DFT results

When a neutral Ca-on-Pd antisite (CaPd) (5-fold site) in Ga$_{4}$Pd$_{3}$PtCa$_{2}$ (space group P$\bar{4}$m2) (30-atom cell) is calculated with MVS, the electronic density of states near the Fermi level (within about 0.4 eV) is 0.412 states/eV per atom.